orthorhombic Ge1 Hf1 Ta1 (#62) by r²SCAN -> Ta quadrupolar coupling magnitude 834 MHz, frequency of the uppermost Ta NQR line 178 MHz, zz component of the Ge electric-field-gradient tensor in its principal axis system 4.13 ×10²¹ V/m², asymmetry parameter of the electric field gradient at Ge 0.89, Ge quadrupolar coupling magnitude 19.6 MHz, frequency of the uppermost Ge NQR line 3.05 MHz
trigonal Br6 K1 Rb1 Zr1 (#163) by r²SCAN+rVV10 -> K quadrupolar coupling magnitude 1.24 MHz, frequency of the uppermost K NQR line 0.621 MHz, zz component of the Zr electric-field-gradient tensor in its principal axis system -0.10 ×10²¹ V/m², asymmetry parameter of the electric field gradient at Zr 0.00, Zr quadrupolar coupling magnitude 0.426 MHz, frequency of the uppermost Zr NQR line 0.128 MHz
hexagonal Cu1 Pd1 Sb2 Sr2 (#187) by r²SCAN+rVV10 -> Pd quadrupolar coupling magnitude 80.7 MHz, frequency of the uppermost Pd NQR line 24.2 MHz, zz component of the Cu electric-field-gradient tensor in its principal axis system 5.81 ×10²¹ V/m², asymmetry parameter of the electric field gradient at Cu 0.00, Cu quadrupolar coupling magnitude 30.9 MHz, frequency of the uppermost Cu NQR line 15.5 MHz
rhombohedral Cu3 S1 Te3 V1 (#160) by r²SCAN -> S quadrupolar coupling magnitude 6.04 MHz, frequency of the uppermost S NQR line 3.02 MHz
La2Pd3Sb (P63/mmc) by r²SCAN -> Sb quadrupolar coupling magnitude 65.6 MHz, frequency of the uppermost Sb NQR line 19.7 MHz
La2NiSb2 (P63/mmc) by r²SCAN+rVV10 -> Ni quadrupolar coupling magnitude 14.7 MHz, frequency of the uppermost Ni NQR line 7.33 MHz
trigonal Ba1 O6 Sb1 Te1 (#149) by r²SCAN -> Sb quadrupolar coupling magnitude 40.1 MHz, frequency of the uppermost Sb NQR line 12.0 MHz, zz component of the Te electric-field-gradient tensor in its principal axis system 2.71 ×10²¹ V/m², asymmetry parameter of the electric field gradient at Te 0.00, zz component of the O electric-field-gradient tensor in its principal axis system 9.51 ×10²¹ V/m², asymmetry parameter of the electric field gradient at O 0.74
rhombohedral Cs3 Np1 Sc3 Se8 (#166) by r²SCAN+rVV10 -> Sc quadrupolar coupling magnitude 1.52 MHz, frequency of the uppermost Sc NQR line 0.319 MHz
monoclinic Mg2 Na3 O6 Ta1 (#12) by r²SCAN -> Ta quadrupolar coupling magnitude 1010 MHz, frequency of the uppermost Ta NQR line 216 MHz
LaCuSi2 (Cmcm) by r²SCAN -> Cu quadrupolar coupling magnitude 6.91 MHz, frequency of the uppermost Cu NQR line 3.46 MHz
tetragonal neodymium hydride oxide (#129) by r²SCAN -> H quadrupolar coupling magnitude 0.0064 MHz, frequency of the uppermost H NQR line 0.0053 MHz
SrLaO2I (Cmcm) by r²SCAN+rVV10 -> La quadrupolar coupling magnitude 88.1 MHz, frequency of the uppermost La NQR line 18.8 MHz, zz component of the O electric-field-gradient tensor in its principal axis system 1.03 ×10²¹ V/m², asymmetry parameter of the electric field gradient at O 0.20, O quadrupolar coupling magnitude 0.638 MHz, frequency of the uppermost O NQR line 0.190 MHz